According to one-shot HSE06 on r²SCAN+rVV10 orbitals and geometries, an isolated slab with 5 metal-atom layers built from bulk non-polar Pbcn ZrO$_2$ in the (001) orientation (indices in the a, b, c = 5.0, 5.6, 5.2 Å setting, adsorbate-free) (remark: this method missed its lab check; the Pbcn crystal isn't quite a minimum; the k-mesh can miss a band edge) has an ionization energy from the bulk VBM at the surface with the higher vacuum level of 8.82 eV and an IP (bulk VBM, lower-vacuum-level side) of 7.66 eV. According to r²SCAN+rVV10, a freestanding HfO$_2$ membrane with (101) faces and 16 cation layers, derived from the polar oIII polymorph (Pca2_1) (uncapped clean surfaces, c-axis polar, sides named for the polarization inherited from the bulk on cutting) (remark: not checked against measurements; the film left that phase as it relaxed, and what it became depends on the search; the phase may yet survive in DFT; a lower form may have been missed; the k-mesh can miss a band edge) has an ionization energy (IE) of the surface toward which the polarization points of 5.47 eV, an IE of the P⁻ face of 5.79 eV, a P+ surface electron affinity of 2.17 eV, an electron affinity χ of the negatively poled surface of 2.49 eV and a calculated band gap E$_g$ (counting any surface states) of 3.3 eV. According to one-shot HSE06 on r²SCAN+rVV10 orbitals and geometries, an unsupported 8-cation-layer Hf$_{0.5}$Zr$_{0.5}$O$_2$ (112) slab cleaved from the tetragonal P42/nmc phase (planes indexed in a 3.6 × 3.6 × 5.2 Å lattice, alternating hafnium and zirconium planes, NH replacing oxygen at 1 site(s) per 37 Å² on each face) (remark: this method missed its lab check; it may have no barrier to the lower form; sensitive to the arrangement of H; only metastable; the k-mesh can miss a band edge) has an ionization energy from the bulk VBM at the surface with the higher vacuum level of 7.94 eV and an IP (bulk VBM, lower-vacuum-level side) of 7.25 eV.